Formula	System	Method	Remark	Electronic energy of the quartet relative to the doublet [eV]
gaseous IrCl(NH2)	name: amidochloroiridium	ωB97M-V//ωB97X-D3(BJ)	a ground state's spin is unsure	0.01